Computed values

baddeleyite-type HfO$_{2}$, Y replacing Hf next to an O vacancy; hybrid DFT (HSE06); μ$_{spin}$(q = +1) 0 μ_B; μ$_{spin}$(q = 0) 1 μ_B; μ$_{spin}$(q = -1) 0 μ_B; μ$_{spin}$(q = -2) 1 μ_B
4H-SiC, Si on the C site; hybrid DFT (HSE06); μ$_{spin}$(q = +1) 1 μ_B; μ$_{spin}$(q = 0) 0 μ_B
alpha-quartz SiO$_{2}$ (P3$_{2}$21), Mg replacing Si next to Zr replacing Si; hybrid DFT (HSE06) (remark: Mg_Si–Zr_Si(0) has rearranged away from the named sites; the host may rearrange around Mg_Si–Zr_Si(0)); μ$_{spin}$(q = 0) 0 μ_B
Si, substitutional B next to a monovacancy; hybrid DFT (HSE06) (remark: another spin is within 0.1 eV); μ$_{spin}$(q = -1) 2 μ_B